DFT results

Formula  Space group  Case  Functional  Remark  Result
Ir3CuAl6  P3m1  +2% biaxial strain in the (0001) plane, other dimensions held  r2SCAN meta-GGA  doubtful  E_strain 13.68 meV atom⁻¹
SiCl₃  R3̄  [11̄00], [112̄0] shear strain component = +2.25%  r2SCAN+D3(BJ)  -  E_strain 0.314 meV atom⁻¹; shear stress σ_s 0.152 GPa
Al₃In₄Sb₇  R3m  (0001) biaxial strain, ε = -1.5%  MACE-MPA-0 (machine-learned potential)  -  E_strain 4.269 meV atom⁻¹; mean in-plane stress (negative in compression) -1.392 GPa
Pd₈Hf  I4/mmm  +3% [001] uniaxial strain, lateral dimensions fixed  PET-OMat-S (machine-learned potential)  -  E_strain 8.124 meV atom⁻¹; uniaxial stress (tension positive) 5.398 GPa
Sn₄Se₃Te  Cmmm  (010) biaxial strain, ε_∥ = +2.4%, ε_⊥ = 0  PET-OMat-S (machine-learned potential)  -  E_strain 11.97 meV atom⁻¹; mean in-plane stress (negative in compression) 2.565 GPa
RbZn4As3  P4/mmm  +1% biaxial strain in the (001) plane  r2SCAN meta-GGA  -  E_strain 1.163 meV atom⁻¹; mean in-plane stress (negative in compression) 0.986 GPa
In₃Pt₇  C2/m  uniaxial strain ∥ [010]: +0.8%  SevenNet-0 (machine-learned potential)  -  E_strain 0.220 meV atom⁻¹; uniaxial stress (tension positive) 0.504 GPa
Cu₂O  Imma  (010) biaxial strain, ε_∥ = +1%, ε_⊥ = 0  PET-MAD-S 1.6 (machine-learned potential)  doubtful: it relaxed to a cell whose proportions differ from the given one's by over 8%  E_strain 0.982 meV atom⁻¹; mean in-plane stress (negative in compression) 1.275 GPa